Crystal; Space group; Method; Result
hexagonal intermetallic BaAg6In4; P-6; r2SCAN meta-GGA; "unscreened plasma energy of the conduction electrons 5.08 eV; lowest bare plasma energy over all polarisations 4.73 eV; lowest plasmon energy 8.94 eV; plasmonic quality factor −ε1/ε2 at 633 nm 1.1; αs (opaque sample) 26 %; light transmittance τv of a 10 nm layer 33 %"
tetragonal intermetallic Ca2Au4Zn3In; P-4m2; r2SCAN meta-GGA; "unscreened plasma energy of the conduction electrons 5.25 eV; lowest bare plasma energy over all polarisations 3.66 eV; lowest plasmon energy 8.23 eV; plasmonic quality factor −ε1/ε2 at 633 nm 1.6; αs (opaque sample) 22 %; light transmittance τv of a 10 nm layer 35 %"
monoclinic La4SiAsS2; P2/m; r²SCAN+rVV10; "unscreened plasma energy of the conduction electrons 3.28 eV; lowest plasmon energy 11.82 eV; αs (opaque sample) 66 %; light transmittance τv of a 10 nm layer 54 %; spectral extent of optical hyperbolicity 0.00 eV; interband ε2 averaged over 800–2500 nm 4.7"
orthorhombic hafnium carbide (Hf3C2); Fddd; r2SCAN meta-GGA; "unscreened plasma energy of the conduction electrons 2.82 eV; lowest bare plasma energy over all polarisations 2.45 eV; lowest plasmon energy 20.29 eV; αs (opaque sample) 51 %; light transmittance τv of a 10 nm layer 32 %; spectral extent of optical hyperbolicity 0.00 eV"
C14 Os2Y; -; r2SCAN meta-GGA; "unscreened plasma energy of the conduction electrons 4.01 eV; lowest bare plasma energy over all polarisations 3.78 eV; plasmonic quality factor −ε1/ε2 at 633 nm 0.11; αs (opaque sample) 37 %; light transmittance τv of a 10 nm layer 16 %; interband ε2 averaged over 800–2500 nm 49"
tetragonal rhodium palladium platinum antimonide (RhPdPtSb); P4/nmm; r2SCAN meta-GGA; "unscreened plasma energy of the conduction electrons 4.50 eV; lowest bare plasma energy over all polarisations 4.01 eV; lowest plasmon energy 7.55 eV; plasmonic quality factor −ε1/ε2 at 633 nm 0.22; αs (opaque sample) 39 %; light transmittance τv of a 10 nm layer 25 %"
trigonal MnSrSbO6; P312; r²SCAN+U; "unscreened plasma energy of the conduction electrons 0.59 eV; lowest plasmon energy 23.87 eV; αs (opaque sample) 84 %; light transmittance τv of a 10 nm layer 91 %; spectral extent of optical hyperbolicity 0.00 eV; interband ε2 averaged over 800–2500 nm 4.9"
tetragonal lanthanum magnesium palladium phosphide (La2MgPd3P4); P-4m2; r2SCAN meta-GGA; "unscreened plasma energy of the conduction electrons 2.81 eV; lowest bare plasma energy over all polarisations 2.16 eV; lowest plasmon energy 16.01 eV; αs (opaque sample) 52 %; light transmittance τv of a 10 nm layer 31 %; spectral extent of optical hyperbolicity 0.00 eV"
Mg8Ni4B; Fd-3m; r2SCAN meta-GGA; "unscreened plasma energy of the conduction electrons 3.33 eV; lowest plasmon energy 13.19 eV; plasmonic quality factor −ε1/ε2 at 633 nm 0.40; αs (opaque sample) 32 %; light transmittance τv of a 10 nm layer 19 %; interband ε2 averaged over 800–2500 nm 46"
tetragonal intermetallic Ta5W4Cr; P4/mmm; r2SCAN meta-GGA; "unscreened plasma energy of the conduction electrons 6.83 eV; lowest bare plasma energy over all polarisations 5.99 eV; lowest plasmon energy 23.81 eV; plasmonic quality factor −ε1/ε2 at 633 nm 0.09; αs (opaque sample) 36 %; light transmittance τv of a 10 nm layer 26 %"
cubic intermetallic CaYMgAl; F-43m; r2SCAN meta-GGA; "unscreened plasma energy of the conduction electrons 2.78 eV; lowest plasmon energy 11.69 eV; plasmonic quality factor −ε1/ε2 at 633 nm 0.15; αs (opaque sample) 43 %; light transmittance τv of a 10 nm layer 27 %; interband ε2 averaged over 800–2500 nm 36"
monoclinic lanthanum yttrium selenide (LaY4Se5); C2/m; r2SCAN meta-GGA; "unscreened plasma energy of the conduction electrons 4.96 eV; lowest bare plasma energy over all polarisations 4.69 eV; lowest plasmon energy 2.71 eV; transparency window width above the plasmon energy 0.00 eV; plasmonic quality factor −ε1/ε2 at 633 nm 1.6; αs (opaque sample) 33 %"